r2SCAN+rVV10 predicts that tricarbonyl(1,3-cyclohexadiene)ruthenium adsorbed on bare W(110) (coverage 0.88 per nm², intact) (remark: at best metastable, as a reacted form is lower in r2SCAN+rVV10) has a shortest adsorbate–surface Ru–W distance of 2.73 Å, a shortest adsorbate–surface C–W distance of 2.15 Å, a shortest adsorbate–surface O–W distance of 2.13 Å, a largest adsorption-induced change in C-O bond length of 0.221 Å, a largest adsorption-induced change in Ru-C bond length of 0.096 Å and a maximum adsorption-induced C–C bond length change of -0.013 Å.